Relaxed structures from a DFT study of the Ga vacancy at the Ga core of the Lomer edge dislocation in GaAs (F-43m)

They can include metastable forms and reference structures, such as a clean host or a free molecule. Learned potentials proposed many of the starting structures, and made any amorphous part.

The defect in the dipole's cell (As280Ga279, charge -3), relaxed in r2SCAN:
559
Lattice="19.9079 -20.1493 -2.0116 19.9108 20.1493 1.9971 0 0 16.0337" pbc="T T T"
Ga 19.947 -17.998 -0.009
As 22.04 -16.562 -0.01
As 18.083 -16.49 -0.007
Ga 24.431 -12.286 -0.007
Ga 20.448 -12.238 -0.005
Ga 16.543 -12.143 -0.006
Ga 12.626 -11.983 -0.004
As 26.493 -10.874 -0.001
As 18.529 -10.753 -0.004
As 22.46 -10.808 -0.004
As 10.612 -10.672 -0.002
As 14.633 -10.68 -0.003
Ga 8.639 -6.655 -0.009
Ga 12.605 -6.672 -0.005
Ga 16.494 -6.554 -0.011
Ga 20.407 -6.5 0.005
Ga 24.398 -6.458 -0.008
Ga 28.494 -6.401 -0.01
Ga 32.568 -6.406 -0.012
As 10.631 -5.348 -0.005
As 6.744 -5.192 -0.013
As 14.496 -5.201 -0.015
As 18.394 -5.082 0.031
As 22.334 -5.025 -0.006
As 26.379 -4.98 -0.006
As 34.683 -4.982 -0.015
As 30.531 -4.887 -0.012
Ga 9.444 -1.175 -0.005
Ga 11.891 -1.151 -0.016
Ga 5.573 -0.792 -0.002
Ga 15.648 -0.768 0.044
Ga 1.544 -0.73 0
Ga 19.695 -0.733 -0.005
Ga 23.74 -0.694 -0.005
Ga 37.316 -0.694 -0.016
Ga 27.795 -0.631 -0.011
Ga 33.256 -0.631 -0.011
Ga 13.087 1.845 1.927
As 19.552 -19.399 1.995
Ga 18.304 -15.082 1.998
Ga 22.258 -15.139 1.995
As 20.335 -13.657 1.998
As 24.345 -13.742 1.993
As 16.473 -13.519 1.998
Ga 18.527 -9.352 1.995
Ga 22.473 -9.367 2
Ga 26.492 -9.386 1.994
Ga 10.612 -9.323 1.999
Ga 14.623 -9.331 2
As 8.609 -7.998 1.999
As 12.623 -8.009 2.001
As 16.569 -7.924 1.996
As 20.484 -7.914 2.007
As 24.466 -7.914 1.996
As 28.51 -7.896 1.993
Ga 10.623 -4.004 1.995
Ga 6.86 -3.829 1.995
Ga 14.393 -3.843 2
Ga 18.178 -3.625 2.006
Ga 22.142 -3.586 1.995
Ga 26.241 -3.518 1.997
Ga 34.815 -3.521 1.99
Ga 30.53 -3.382 1.992
As 8.81 -2.477 1.986
As 12.447 -2.494 1.976
As 5.126 -2.192 2
As 16.134 -2.219 1.999
As 20.059 -2.142 1.997
As 24.071 -2.117 1.998
As 36.986 -2.117 1.988
As 28.227 -2.014 1.993
As 32.827 -2.016 1.992
Ga 8.204 1.927 1.995
Ga 4.059 2.11 2.002
Ga 17.174 2.101 1.995
Ga 21.189 2.152 1.998
Ga 25.104 2.217 1.995
Ga 35.945 2.214 1.991
Ga 28.785 2.67 1.996
Ga 32.257 2.666 1.989
As 10.608 3.1 1.98
As 6.242 3.47 2
As 14.99 3.455 1.986
As 19.096 3.585 1.996
As 23.053 3.661 1.995
As 26.764 3.933 1.996
As 34.28 3.927 1.991
As 30.523 4.268 1.993
Ga 8.577 7.731 2.01
Ga 12.626 7.679 1.988
Ga 16.699 7.839 1.99
Ga 20.686 7.913 1.994
Ga 24.59 8.014 1.996
Ga 28.506 8.17 1.995
As 10.616 9.224 2.001
As 14.624 9.235 1.998
As 18.672 9.338 1.995
As 22.606 9.405 1.996
As 26.502 9.477 1.997
Ga 24.656 13.611 1.99
Ga 16.751 13.678 1.998
Ga 20.774 13.685 1.997
As 18.819 15.126 1.997
As 22.792 15.128 1.994
Ga 19.947 -17.998 3.999
As 22.041 -16.563 3.998
As 18.084 -16.49 4.002
Ga 24.433 -12.289 3.995
Ga 20.443 -12.234 4
Ga 16.541 -12.142 4.001
Ga 12.623 -11.98 4.003
As 26.494 -10.876 3.987
As 22.461 -10.812 3.999
As 10.611 -10.667 4.004
As 14.632 -10.679 4.002
As 18.523 -10.747 4
Ga 8.636 -6.653 4.004
Ga 12.597 -6.659 4.003
Ga 16.498 -6.554 4.002
Ga 20.385 -6.476 4
Ga 24.39 -6.455 3.998
Ga 28.491 -6.401 3.997
Ga 32.566 -6.406 3.997
As 10.619 -5.338 4.003
As 6.738 -5.194 4.004
As 14.504 -5.213 4.003
As 18.37 -5.046 4.001
As 22.326 -5.019 3.999
As 26.375 -4.979 4
As 34.681 -4.983 3.993
As 30.528 -4.886 3.997
Ga 9.415 -1.214 4.003
Ga 11.854 -1.219 4.003
Ga 5.567 -0.8 4.006
Ga 15.682 -0.824 4.002
Ga 1.543 -0.731 4.008
Ga 19.692 -0.731 4.001
Ga 23.737 -0.694 4.002
Ga 37.315 -0.695 3.992
Ga 27.794 -0.631 3.997
Ga 33.256 -0.632 3.996
As 7.759 0.548 4.006
As 13.506 0.535 4.004
As 3.68 0.705 4.008
As 17.558 0.697 4.001
As 21.591 0.75 4.002
As 25.612 0.842 3.999
As 35.44 0.84 3.996
As 29.277 1.333 4
As 31.767 1.329 3.994
Ga 10.607 4.599 4.006
Ga 6.408 4.912 4.006
Ga 14.823 4.883 4.004
Ga 18.878 5.006 4.004
Ga 22.83 5.071 4
Ga 26.673 5.305 4
Ga 34.369 5.298 3.995
Ga 30.521 5.567 3.997
As 8.579 6.213 4.005
As 12.643 6.186 4.005
As 16.787 6.396 4.005
As 20.799 6.494 4.001
As 24.66 6.638 4.001
As 28.514 6.836 3.999
As 32.53 6.833 3.997
Ga 10.621 10.728 4.005
Ga 14.635 10.724 4.005
Ga 18.675 10.783 4.001
Ga 22.612 10.805 3.999
Ga 26.516 10.83 3.997
As 12.638 12.247 4.004
As 16.666 12.214 4.002
As 24.57 12.237 3.996
As 20.666 12.256 4
Ga 22.987 16.543 4
Ga 19.007 16.559 4.002
As 21.092 18.012 4.001
As 19.55 -19.4 6.003
Ga 18.299 -15.082 6.006
Ga 22.248 -15.138 6.002
As 20.328 -13.656 6.003
As 24.33 -13.737 6
As 16.469 -13.519 6.004
Ga 18.527 -9.352 6.005
Ga 22.472 -9.367 5.998
Ga 26.496 -9.394 5.993
Ga 10.612 -9.323 6.008
Ga 14.623 -9.331 6.004
As 8.609 -7.998 6.01
As 12.623 -8.009 6.004
As 16.57 -7.925 6.007
As 20.484 -7.914 5.993
As 24.469 -7.919 5.998
As 28.508 -7.897 5.999
Ga 10.623 -4.005 6.012
Ga 6.859 -3.829 6.013
Ga 14.392 -3.844 6.006
Ga 18.179 -3.625 5.997
Ga 22.142 -3.587 6.003
Ga 26.242 -3.519 6.004
Ga 34.815 -3.522 5.998
Ga 30.529 -3.383 6.002
As 8.809 -2.477 6.021
As 12.447 -2.495 6.03
As 5.125 -2.193 6.013
As 16.134 -2.221 6.005
As 20.059 -2.142 6.004
As 24.071 -2.117 6.006
As 36.985 -2.117 5.996
As 28.228 -2.014 6.002
As 32.826 -2.016 6.001
Ga 8.203 1.927 6.018
Ga 4.059 2.109 6.013
Ga 17.174 2.1 6.008
Ga 21.189 2.152 6.007
Ga 25.102 2.217 6.003
Ga 35.945 2.214 6
Ga 28.785 2.669 6.005
Ga 32.258 2.666 5.998
As 10.608 3.099 6.031
As 6.242 3.47 6.012
As 14.99 3.454 6.022
As 19.096 3.584 6.011
As 23.052 3.662 6.005
As 26.764 3.932 6.004
As 34.28 3.926 5.999
As 30.523 4.267 6.001
Ga 8.578 7.73 6
Ga 12.626 7.678 6.023
Ga 16.7 7.838 6.019
Ga 20.688 7.915 6.007
Ga 24.592 8.017 6.005
Ga 28.507 8.173 6.002
As 10.616 9.223 6.009
As 14.625 9.235 6.012
As 18.672 9.338 6.008
As 22.608 9.409 6.005
As 26.504 9.482 6.003
Ga 24.653 13.61 6.002
Ga 16.749 13.677 6.007
Ga 20.771 13.684 6.004
As 18.816 15.125 6.006
As 22.787 15.126 6.003
Ga 13.087 1.845 6.081
Ga 19.936 -17.998 8.007
As 22.019 -16.56 8.007
As 18.074 -16.49 8.01
Ga 24.424 -12.284 8.002
Ga 20.444 -12.237 8.006
Ga 16.541 -12.143 8.008
Ga 12.625 -11.982 8.01
As 26.486 -10.872 7.998
As 18.526 -10.752 8.005
As 22.455 -10.804 8.005
As 10.611 -10.672 8.009
As 14.632 -10.679 8.007
Ga 8.638 -6.657 8.018
Ga 12.605 -6.672 8.01
Ga 16.495 -6.555 8.015
Ga 20.408 -6.502 7.996
Ga 24.4 -6.463 8.004
Ga 28.492 -6.403 8.005
Ga 32.566 -6.408 8.005
As 10.63 -5.349 8.012
As 6.744 -5.192 8.022
As 14.496 -5.203 8.021
As 18.395 -5.083 7.972
As 22.336 -5.028 8.003
As 26.379 -4.981 8.007
As 34.682 -4.983 8.002
As 30.53 -4.888 8.005
Ga 9.443 -1.175 8.011
Ga 11.891 -1.153 8.021
Ga 5.573 -0.794 8.014
Ga 15.647 -0.77 7.961
Ga 1.544 -0.73 8.015
Ga 19.695 -0.733 8.006
Ga 23.74 -0.694 8.009
Ga 37.316 -0.695 8
Ga 27.795 -0.632 8.006
Ga 33.256 -0.632 8.005
As 7.753 0.559 8.032
As 3.678 0.705 8.017
As 17.564 0.696 8.013
As 21.593 0.748 8.012
As 25.613 0.842 8.007
As 35.439 0.839 8.003
As 29.276 1.332 8.008
As 31.767 1.329 8.003
Ga 10.539 4.645 8.031
Ga 6.388 4.918 8.015
Ga 18.869 5.005 8.021
Ga 22.827 5.071 8.009
Ga 26.672 5.304 8.008
Ga 34.367 5.299 8.002
Ga 30.519 5.567 8.005
As 8.54 6.247 7.997
As 12.63 6.172 8.027
As 16.77 6.381 8.025
As 20.794 6.491 8.011
As 24.658 6.637 8.008
As 28.512 6.836 8.005
As 32.528 6.833 8.003
Ga 10.617 10.728 8.014
Ga 14.633 10.724 8.017
Ga 18.678 10.789 8.009
Ga 22.613 10.806 8.01
Ga 26.517 10.83 8.008
As 12.636 12.247 8.012
As 16.665 12.215 8.011
As 24.571 12.238 8.009
As 20.669 12.26 8.009
Ga 22.987 16.542 8.008
Ga 19.007 16.559 8.01
As 21.092 18.011 8.009
Ga 14.81 4.835 8.078
As 13.537 0.592 8.182
As 16.215 -2.316 9.894
As 19.559 -19.402 10.011
Ga 18.295 -15.081 10.013
Ga 22.238 -15.136 10.01
As 20.322 -13.652 10.013
As 24.314 -13.726 10.01
As 16.467 -13.517 10.013
Ga 18.539 -9.363 10.01
Ga 22.474 -9.367 10.011
Ga 26.498 -9.397 10.009
Ga 10.613 -9.333 10.015
Ga 14.628 -9.339 10.014
As 8.607 -8.012 10.014
As 12.626 -8.021 10.011
As 16.581 -7.939 10.009
As 20.486 -7.912 10.009
As 24.472 -7.921 10.01
As 28.508 -7.896 10.01
Ga 10.625 -4.038 10.03
Ga 6.869 -3.826 10.031
Ga 18.259 -3.713 9.979
Ga 22.163 -3.599 10.01
Ga 26.249 -3.522 10.013
Ga 34.818 -3.522 10.006
Ga 30.532 -3.383 10.01
As 8.844 -2.482 10.009
As 5.141 -2.185 10.025
As 20.078 -2.155 10.004
As 24.082 -2.119 10.012
As 36.99 -2.117 10.005
As 28.232 -2.015 10.01
As 32.83 -2.016 10.009
Ga 8.167 1.995 10.021
Ga 4.034 2.116 10.021
Ga 17.112 2.136 9.983
Ga 21.182 2.154 10.011
Ga 25.101 2.217 10.011
Ga 35.938 2.213 10.008
Ga 28.784 2.669 10.012
Ga 32.255 2.667 10.006
As 10.447 3.17 10.021
As 6.186 3.48 10.023
As 19.082 3.572 10.023
As 23.049 3.659 10.013
As 26.763 3.932 10.012
As 34.276 3.927 10.007
As 30.52 4.268 10.009
Ga 8.567 7.74 10.006
Ga 12.617 7.672 10.034
Ga 16.704 7.85 10.016
Ga 20.687 7.915 10.014
Ga 24.59 8.014 10.012
Ga 28.506 8.17 10.009
As 10.611 9.225 10.017
As 14.619 9.234 10.02
As 18.675 9.345 10.012
As 22.606 9.407 10.013
As 26.502 9.477 10.009
Ga 24.656 13.611 10.016
Ga 16.751 13.679 10.015
Ga 20.773 13.685 10.015
As 18.819 15.126 10.015
As 22.792 15.128 10.014
Ga 14.403 -3.864 10.053
As 12.438 -2.497 10.058
As 14.9 3.356 10.062
Ga 12.803 1.698 10.569
Ga 19.936 -17.997 12.016
As 22.018 -16.559 12.014
As 18.075 -16.489 12.018
Ga 24.424 -12.284 12.018
Ga 20.445 -12.237 12.019
Ga 16.543 -12.144 12.018
Ga 12.625 -11.984 12.02
As 26.487 -10.872 12.02
As 18.528 -10.751 12.018
As 22.456 -10.804 12.019
As 10.612 -10.673 12.021
As 14.634 -10.681 12.019
Ga 8.63 -6.679 12.022
Ga 12.604 -6.69 12.02
Ga 16.529 -6.585 12.019
Ga 20.411 -6.5 12.018
Ga 24.404 -6.465 12.017
Ga 28.494 -6.403 12.016
Ga 32.567 -6.408 12.013
As 10.621 -5.376 12.021
As 14.525 -5.255 12.02
As 6.743 -5.205 12.022
As 18.398 -5.076 12.019
As 22.341 -5.029 12.016
As 26.381 -4.981 12.018
As 34.683 -4.983 12.01
As 30.531 -4.887 12.015
Ga 9.489 -1.257 12.019
Ga 16.324 -1.245 12.019
As 12.086 -0.965 12.012
Ga 5.618 -0.784 12.023
Ga 19.741 -0.755 12.016
Ga 1.559 -0.729 12.025
Ga 23.75 -0.701 12.018
Ga 37.321 -0.695 12.009
Ga 27.798 -0.632 12.014
Ga 33.257 -0.631 12.013
As 7.836 0.555 12.023
As 3.703 0.701 12.024
As 17.579 0.748 12.017
As 21.608 0.755 12.019
As 25.616 0.843 12.015
As 35.442 0.838 12.012
As 29.277 1.333 12.016
As 31.767 1.33 12.011
Ga 10.462 4.67 12.021
Ga 6.363 4.927 12.023
Ga 14.857 4.854 12.018
Ga 18.869 5.011 12.02
Ga 22.828 5.071 12.016
Ga 26.672 5.304 12.016
Ga 34.365 5.299 12.011
Ga 30.519 5.567 12.013
As 12.621 6.155 12.021
As 8.506 6.275 12.021
As 16.786 6.409 12.021
As 20.796 6.491 12.017
As 24.659 6.636 12.016
As 28.512 6.836 12.014
As 32.528 6.834 12.012
Ga 10.614 10.728 12.021
Ga 14.634 10.724 12.022
Ga 18.676 10.788 12.018
Ga 22.61 10.802 12.017
Ga 26.512 10.821 12.014
As 12.636 12.246 12.021
As 16.665 12.216 12.019
As 24.568 12.232 12.016
As 20.667 12.258 12.018
Ga 22.998 16.546 12.018
Ga 19.013 16.561 12.019
As 21.101 18.013 12.018
Ga 12.81 1.715 13.482
As 19.551 -19.399 14.02
Ga 18.3 -15.082 14.023
Ga 22.248 -15.138 14.02
As 20.329 -13.655 14.024
As 24.33 -13.735 14.021
As 16.47 -13.518 14.023
Ga 18.539 -9.363 14.026
Ga 22.474 -9.367 14.025
Ga 26.498 -9.395 14.025
Ga 10.613 -9.333 14.026
Ga 14.628 -9.339 14.025
As 8.607 -8.013 14.03
As 12.626 -8.02 14.028
As 16.581 -7.939 14.029
As 20.486 -7.912 14.027
As 24.472 -7.92 14.024
As 28.51 -7.897 14.021
Ga 10.628 -4.035 14.011
Ga 14.403 -3.863 13.986
Ga 6.869 -3.825 14.012
Ga 22.161 -3.597 14.021
Ga 26.249 -3.521 14.022
Ga 34.819 -3.522 14.014
Ga 30.533 -3.383 14.019
As 8.845 -2.481 14.03
As 12.441 -2.491 13.978
As 5.142 -2.185 14.022
As 20.077 -2.154 14.029
As 24.082 -2.118 14.025
As 36.991 -2.116 14.013
As 28.233 -2.014 14.019
As 32.83 -2.016 14.017
Ga 8.168 1.996 14.024
Ga 4.033 2.117 14.027
Ga 21.182 2.154 14.027
Ga 25.101 2.217 14.02
Ga 35.94 2.214 14.016
Ga 28.784 2.669 14.021
Ga 32.255 2.667 14.016
As 10.446 3.176 14.024
As 14.906 3.362 13.981
As 6.187 3.479 14.023
As 19.082 3.571 14.017
As 23.05 3.659 14.02
As 26.762 3.932 14.02
As 34.277 3.927 14.015
As 30.52 4.268 14.018
Ga 8.568 7.74 14.037
Ga 12.617 7.673 14.009
Ga 16.704 7.85 14.025
Ga 20.687 7.914 14.021
Ga 24.59 8.013 14.021
Ga 28.506 8.169 14.019
As 10.611 9.226 14.026
As 14.62 9.234 14.024
As 18.675 9.345 14.024
As 22.606 9.405 14.021
As 26.502 9.475 14.02
Ga 24.649 13.605 14.02
Ga 16.752 13.679 14.024
Ga 20.773 13.685 14.022
As 18.819 15.127 14.023
As 22.791 15.128 14.021
Ga 18.259 -3.712 14.057
As 16.214 -2.315 14.144
Ga 17.114 2.134 14.053
As 13.536 0.594 15.86
As 7.754 0.56 16.013
As 3.678 0.705 16.032
As 17.564 0.696 16.023
As 21.593 0.748 16.027
As 25.614 0.842 16.024
As 35.44 0.84 16.021
As 29.276 1.333 16.025
As 31.766 1.328 16.02
Ga 10.54 4.647 16.016
Ga 14.811 4.838 15.965
Ga 6.388 4.919 16.03
Ga 18.868 5.005 16.018
Ga 22.828 5.071 16.024
Ga 26.672 5.303 16.025
Ga 34.368 5.298 16.02
Ga 30.52 5.567 16.023
As 8.54 6.249 16.047
As 12.63 6.173 16.016
As 16.77 6.382 16.018
As 20.794 6.49 16.023
As 24.658 6.636 16.025
As 28.512 6.835 16.024
As 32.53 6.833 16.022
Ga 10.618 10.728 16.029
Ga 14.634 10.724 16.026
Ga 18.678 10.789 16.027
Ga 22.61 10.802 16.025
Ga 26.512 10.821 16.025
As 12.637 12.247 16.03
As 16.665 12.215 16.027
As 24.568 12.231 16.024
As 20.668 12.259 16.027
Ga 22.999 16.546 16.024
Ga 19.014 16.561 16.027
As 21.102 18.013 16.025
